According to PBEsol+DMFT, the ScPtPdZn(100) surface in I-4m2, No. 119 (6.1 Å film) has a largest lasting moment of a d shell in the paramagnet of 0.000 μB, a largest instantaneous moment of a d shell of 0.682 μB and a mass enhancement of the quasiparticles of 1.001. At the PBEsol+DMFT level, Cu substituting for Fe in FeAl2 in P4/mmm (1 in 8) shows a largest lasting moment of a d shell in the paramagnet of 0.634 μB and a largest instantaneous moment of a d shell of 1.744 μB.